First-principles data

alpha-quartz GeO2, Au at the Ge position by HSE → nearest-neighbor Au-O distance (charge state -3) 1.99 Å, Au displacement from the ideal lattice site, charge state -3 1.19 Å
O diffusion along the coincidence interface of Mo(110) with TiN(001), 12:10 surface unit cells, twist angle 26.2°, in-plane strain in TiN of -1.9% and -4.1% by RPBE (remark: the same calculation in r2SCAN missed its lab check; an idealized interface; the path in the bulk is nearly flat, and its top is unsure) → activation energy difference relative to bulk diffusion, along the easiest direction 1.08 eV, E_a,gb(min) − E_a,bulk + ΔE_seg -1.39 eV
amorphous ternary oxide containing indium and gallium in a mole ratio of 3 to 1, O atom (bonded to 2 In and 1 Ga; to 3 In and 1 Ga without the defect; 3.71 Å from the defect) at an O vacancy with one H 3.2 Å away (charge -1; as H on metal; the missing O was bonded to 4 In; the metals nearest to the vacant site are In at 1.8 Å, In at 1.8 Å, In at 2.4 Å, In at 3.8 Å and In at 3.8 Å) by HSE06 on r2SCAN geometries (remark: such values missed their lab check; a learned potential made the glass; metals trap two of the electrons, and in HSE06 such forms are almost never as stable as charge +1) → ¹⁷O quadrupole coupling C_Q (eQV_zz/h) -4.67 MHz
Pt (Fm-3m), interstitial I atom, at 1 bar I2, assuming no compound formation by r²SCAN (remark: not checked against measurements; run without spin, though r2SCAN would give the crystal moments; the small cell strains the interstitial, raising its energy) → common logarithm of the equilibrium I-to-host atom ratio in solid solution at 100 °C -105.3, common logarithm of the equilibrium I-to-host atom ratio in solid solution at 400 °C -60.3, common logarithm of the equilibrium I-to-host atom ratio in solid solution at 800 °C -39.3
4H-SiC (P63mc), defect pair of an interstitial F atom and Mg at the Si position, Si_h site, net magnetic moment 0 μB at q = -1 and 1 μB at q = -2, not the lowest-energy form but a metastable one at q = -1 by HISS (remark: a lower electronic state was found; one charge is never the lowest (negative U); such values missed their lab check) → reorganisation energy λ for q = -1, starting at the q = -2 equilibrium geometry 2.01 eV
the reaction SiH2I2* → SiH2I* + I* on Ru/Si-terminated CsCl-type RuSi(110) precovered with 6.2 CO per nm², 0.97 nm² cell by RPBE//rev-vdW-DF2 (remark: the saddle has no imaginary mode on a rigid slab; the clean surface's value is doubtful) → difference in gas-referenced transition-state energy between the covered and clean surfaces (covered − clean) 2.58 eV
silicon cluster Si(SiH3)F2-H: Si-H cleavage by aqueous HF2⁻ with NH4⁺, extra explicit H2O: 3, etchant: 1 mol/L, preassociated, mechanism: associative by LC-ωPBE-D3(BJ)/SMD//B3LYP-D4 (remark: this method missed its lab check) → Gibbs energy change ΔG for forming the prereaction complex from the separated reactants at 25 °C 25.7 kJ mol⁻¹, G(first intermediate, adduct) − G(separated reactants) at 25 °C -4.3 kJ mol⁻¹, Gibbs free energy of TS2 (Si–F bond formation with H transfer) relative to the separated reactants at 25 °C 32.4 kJ mol⁻¹, second-intermediate free energy referenced to the free reactants (adduct, 25 °C) 29.8 kJ mol⁻¹, TS3 Gibbs energy relative to the reactant asymptote, Si-H rupture with H transfer, 25 °C 41.1 kJ mol⁻¹, Gibbs free energy of the product complex relative to the separated reactants at 25 °C -110.3 kJ mol⁻¹
orthorhombic Hf0.5Zr0.5O2(100) on amorphous SiO2, Si atom (bonded to 3 O at 1.63 to 1.65 Å and 1 Si at 2.39 Å; 1.4 Å from the defect's centre; 4.1 Å into the amorphous SiO2 from the interface) at an O vacancy (charge 0; 3.0 Å into the amorphous SiO2 from the interface) in a stack by HSE06 ΔSCF (remark: atoms' shifts narrowly missed their lab check; one small model of the interface; the alloy is an ordered stand-in; the frozen core made Si's shifts 12% too large in test molecules) → Si 2p core-level shift with respect to the mean binding energy in the interior of a-SiO2 without the defect -0.74 eV
hydroxylated monoclinic HfO2(-111), with 2.3 terminal OH, 2.3 bridging OH and 2.3 H2O per nm², surface O atom (bonded to 3 Hf, and to Zr of the adsorbate; 1.4 Å below the adsorbate-free surface's top heavy atom) beside the adsorbed product of the step O-H* + Zr(NMe2)4 → O-Zr(NMe2)3* + HNMe2, coverage 0.76 per nm² by HSE06 ΔSCF on r2SCAN+rVV10 geometries (remark: its lab check passed, but had no case like this; the product may have lower forms) → binding energy E_b of the oxygen 1s level with respect to the vacuum level of the surface without adsorbates (calibrated to one measured line) 534.73 eV, O 1s core-level shift with respect to the substrate line 0.01 eV
Ir (Fm-3m), random substitution of iridium by zinc, 5.8 defects per 100 lattice sites by GGA-PBEsol → shortest Zn–Zn distance 2.68 Å, d_min(Zn–Ir) 2.69 Å, shortest Ir–Ir distance 2.66 Å
β-Ga2O3 (C2/m), Mo at the Ga position, 6-fold O-coordinated Ga site, mean distance 2.00 Å, total magnetic moment 0 μB for q = +3 and 1 μB for q = +2, metastable configuration for q = +3 by HSE (remark: the host also self-traps holes; such barriers missed their lab check, and real ones can be far lower) → ΔE_b for hole capture, q = +2 (classical, from potential energy curves along the configuration coordinate) 0.00 eV, hole capture barrier from Marcus theory (initial charge state +2) 0.00 eV
second transition state in the aqueous cleavage of the Ge-O bond of Ge(OH)3-OSiH3 (a cluster model of SiGe's oxide) by HF, 1 further explicit water, etchant at 1 mol/L, associative path; at this point: 2 H transfers by B3LYP-D4/C-PCM → germanium–oxygen separation along the bond to the leaving group 1.874 Å, modulus of the imaginary frequency ω_i 416 cm⁻¹
beta-Si3N4 (P63/m), defect pair of an interstitial H atom and O at the N position, 3-fold Si-coordinated N site, mean distance 1.74 Å, total magnetic moment 1 μB for q = -1 and 0 μB for q = -2, metastable configuration for q = -1 by HSE (remark: one charge is never the lowest (negative U); it has rearranged away from the named sites; the pair isn't bound at some charges; one vibration describes it poorly; such barriers missed their lab check, and real ones can be far lower) → classical electron capture barrier at charge -1 from the configuration coordinate diagram 0.02 eV, Marcus electron-capture barrier, q = -1 0.00 eV, ΔE_b for hole capture, q = -2 (classical, from potential energy curves along the configuration coordinate) 2.49 eV, hole capture barrier from Marcus theory (initial charge state -2) 0.53 eV
sapphire (Al2O3), Te at the O position, total magnetization (μB): 1 for q = +1, 0 for q = 0 by DD-r2SCAN (remark: such barriers missed their lab check, and real ones can be far lower) → hole capture barrier from Marcus theory (initial charge state 0) 1.90 eV
HCHO/Rh(111) with 1.9 EtCp nm⁻² preadsorbed, A = 1.57 nm² by rev-vdW-DF2 → Bader net charge Q_ads -0.52 e, change in surface work function after adsorption 0.09 eV, highest harmonic vibrational frequency of the adsorbate 2866 cm⁻¹
Si3N4 on (111)-oriented Si, Si atom (bonded to 4 N at 1.71 to 1.76 Å; 3.2 Å from the defect's centre; 4.7 Å into the amorphous Si3N4 from the interface) at an N vacancy (charge +1; 3.6 Å into the amorphous Si3N4 from the interface) in a stack by HSE06 ΔSCF (remark: atoms' shifts narrowly missed their lab check; one small model of the interface; atoms move off their sites; the frozen core made Si's shifts 12% too large in test molecules) → Si 2p binding energy shift with respect to the same atom without the defect 0.54 eV
surface step Al(CH3CH(CH2)CH3)* + H* → Al* + CH3CH(CH3)CH3* on the Al-terminated NiAl(100) surface by r2SCAN+rVV10//rev-vdW-DF2 (remark: this method puts whole depositions too far uphill) → surface reaction energy ΔE, each adsorbate in its own cell 0.28 eV
Ca,Ta-codoped polar orthorhombic Hf0.5Zr0.5O2 (Pca2₁) with 3.12% Ca and 6.25% Ta on the cation sites, zero stress, single Zr15Hf14Ta2CaO64 SQS, single domain, axis 1 ∥ long axis, axis 3 ∥ P (fluorite reference) by HSE (remark: not checked against measurements) → piezoelectric coefficient d33 -1.5 pm/V, piezoelectric coefficient d31 -4.7 pm/V, piezoelectric coefficient d32 -1.9 pm/V, piezoelectric coefficient d15 -3.6 pm/V, piezoelectric coefficient d24 6.9 pm/V, film piezoelectric modulus d33,f under substrate clamping, along c -3.33 pm/V
extra Ag atom in OSG (SiCOH) with a methyl group on every Si, charge state q = -1, electron chemical potential at midgap, average over the cells' most stable sites by r2SCAN+rVV10 on r2SCAN geometries (remark: not checked against measurements; the glass is a bond-switching model) → solution energy with respect to elemental bulk Ag 3.90 eV, solution energy relative to an isolated Ag atom 0.73 eV
Hf(CH3NCH2)(N(CH3)2)2Cp adsorbed on Hf/N-terminated HfN(100) by rev-vdW-DF2 (remark: some starts fell apart, so it may be short-lived) → longest carbon-nitrogen bond length in the adsorbate 1.47 Å, largest C-C bond length inside the adsorbate 1.46 Å
amorphous In-Ga-Zn oxide (In:Ga:Zn = 2:1:1), O atom (bonded to 3 In and 1 Ga; 3.00 Å from the defect) at an O vacancy holding one H (charge -1; as H on metal; the missing O was bonded to 1 In, 2 Ga and 1 Zn; nearest metals Ga at 1.6 Å, Ga at 1.6 Å, Zn at 2.1 Å, In at 2.1 Å and In at 3.7 Å) by r²SCAN (remark: not checked against measurements; a learned potential made the glass; it may ionize in a larger cell; metals trap two of the electrons, and in HSE06 such forms are almost never as stable as charge +1; without the cell's charged background, about 0.2 eV higher per unit of positive charge; with the core hole its sign may differ) → initial-state O 1s core-level binding energy shift relative to the O average in the defect-free film 0.04 eV, initial-state chemical shift of the O 1s XPS binding energy from the same atom's defect-free value -0.09 eV
BN (F-43m), Si on B's site, net spin 1 μB at charge 0 and 0 μB at charge -1 by HISS (remark: one charge is never the lowest (negative U); from an extrapolated curve; such barriers missed their lab check, and real ones can be far lower) → classical electron capture barrier at charge 0 from the configuration coordinate diagram 0.49 eV, Marcus electron-capture barrier, q = 0 0.39 eV, hole capture barrier from Marcus theory (initial charge state -1) 1.01 eV
Co at the Σ27 (115)[1-10] symmetric tilt grain boundary in fcc Cu, substituting for Cu, 1.0 solute atoms per nm² by LDA + Landauer transport (remark: the same calculation in r2SCAN missed its lab check on pure metals' clean boundaries; may depend on the cell's size; the solute hardly binds there; the solute's site lies off the boundary plane; what a magnetic solute adds depends strongly on the functional; may not be converged; the boundary changed form in its last relaxation) → solute-induced increase in specific grain boundary resistance 0.086 fΩ m², areal resistance 0.204 fΩ m², average reflection probability R 18.8 %, G/A (Landauer) 0.9204 ×10¹⁵ S/m²
reaction H2* → 2 H* on Si-terminated tetragonal WSi2(112) precovered with 4.8 CH per nm², A = 1.24 nm² by RPBE//rev-vdW-DF2 (remark: not checked against measurements; the surface itself rearranges) → surface reaction energy ΔE, each adsorbate in its own cell -1.26 eV
interstitial H atom near the interface of a SiO2 layer on Si(111), depth of 0.1 Å in amorphous SiO2 from interface 1, 2 Si neighbor(s) in charge state +1, 1 Si neighbor(s) in charge state -1 by r²SCAN (remark: one site in one model; the same calculation in HSE06 missed its lab check) → effective electron correlation energy, U_eff, of the defect in charge state 0 0.06 eV
unmodified RuAl (110) surface, ordered monolayer of the phosphonic acid C11H23O3P (R-PO(OH)2 → RPO3H* + ½ H2, R = undec-10-enyl), Γ = 3.19 molecules nm⁻², 2/cell by rev-vdW-DF2 (remark: this kind of calculation missed its lab check; r2SCAN+rVV10's magnetism here may be an artefact; such changes were mostly too negative) → ΔWF upon coating -1.24 eV
cubic GaP, As at the Ga position, energetically preferred configuration in each charge state by r²SCAN (remark: the same atoms are lower as another defect; not checked against measurements) → charge-state transition level (+2/+1) referenced to the VBM 0.42 eV, linear pressure coefficient of ε(+2/+1) − E_VBM 11 meV/GPa, pressure dependence of the (+2/+1) level depth below E_C, d(E_C − E_T)/dP -30 meV/GPa
TiN (Fm-3m), cleavage fracture on a (100) plane decorated with Si_N substitutional defects, 2.79 Si/nm² (1 per 4 in-plane primitive cells), charge-neutral cell, cleaved between planes 2.12 Å apart, Ti and N in the outermost layer of both faces by r2SCAN+rVV10 on r2SCAN geometries (remark: not checked against measurements) → change in the work of rigid separation from the pure host value, per silicon atom -1.39 eV, critical stress σ_c for rigid cleavage, estimated at the r²SCAN peak-stress opening 28.2 GPa, relative change in peak traction compared with the pure crystal, estimated at the r2SCAN peak opening -17.0 %
amorphous Co65Ti35, melt-quenched, begun with parallel moments by r2SCAN on PBEsol geometries (remark: some moments ended antiparallel, which may not be the lowest order; this functional tends to overestimate metals' moments; a learned potential made the glass) → mean absolute magnetic moment per atom 0.90 μB, maximum absolute atomic magnetic moment 1.80 μB
single B atom on free-standing 1L h-BN with a four-atom vacancy of one N plus its three first neighbours by r2SCAN+rVV10 (remark: not checked against measurements; roughly relaxed, and needn't be a minimum or a saddle) → energy relative to the free atom held at the neck of the widest channel -2.63 eV
pristine molybdenum (110) substrate, C atom (bonded to 2 H and 2 C; C-C 1.52 to 1.53 Å) of intact adsorbed BuPO3H2, θ = 0.65 nm⁻² by RPBE ΔSCF on r2SCAN+rVV10 geometries (remark: not checked against measurements) → core-level C 1s binding-energy shift (relative to C bonded to 2 H and 2 C in gaseous BuPO3H2, 1.52 and 1.52 Å from its heavy neighbours, after adding the adsorbate-free surface's work function) -1.24 eV
SiH3N(CH3)2* on Si-terminated C54-TiSi2(111) precovered by F* at 13.2 nm⁻², A = 1.36 nm² by rev-vdW-DF2 (remark: the surface itself rearranges; the layer rearranges into a lower form than its reference; it may split as it lands; the layer has a lower arrangement that the search missed; the search may have missed a lower arrangement of the layer; may include a further rebuilding of the surface; the layer is metastable) → Bader net charge Q_ads 0.15 e, change in surface work function after adsorption -1.31 eV, highest harmonic vibrational frequency of the adsorbate 3093 cm⁻¹